Computed values

compound  space group  case  method  remark  result
NaLaTi2O6  R3  neutral Ti-on-Na antisite, 40-atom cell, from the pure elements  r²SCAN  -  defect formation energy 0.5 eV
ZrSnPt₂S₈  P3m1, no. 156  neutral interstitial lithium atom (Liᵢ), 36 atoms/cell  HSE06  doubtful  total spin moment per cell 0.500 μB; maximum local spin moment 0.098 μB
GeSi₇  P1, no. 1  silicon-site phosphorus (P_Si) (site 6 of 14), 1 of 28 replaced  HSE06  doubtful: it includes the strain energy of another functional's geometry  substitution energy E_sub 0.5 eV
Y3TaPt12  P4/mmm  neutral Ta-on-Y antisite (site 2 of 2), 32-atom cell, from the pure elements  r²SCAN  -  defect formation energy 1.4 eV
ZrTeSe₄  C2/m, no. 12  2D slab, 1-layer  r²SCAN+D3(BJ)  -  CBM depth below vacuum 4.7 eV
Ti₂TaGe₆  C222, no. 21  -  PBEsol  -  electronic DOS in a window of about ±0.4 eV centered on the Fermi energy 0.345 states/eV per atom
alpha-quartz germania  -  germanium-site vanadium, 1 of 9 replaced  vdW-DF-cx  doubtful: it includes the strain energy of another functional's geometry  substitution energy E_sub -1.6 eV
Rh₂PtSn  P4/mmm, no. 123  neutral vacancy on the rhodium sublattice (V_Rh), 32 atoms/cell  MS-PBEl  -  electronic DOS in a window of about ±0.4 eV centered on the Fermi energy 0.776 states/eV per atom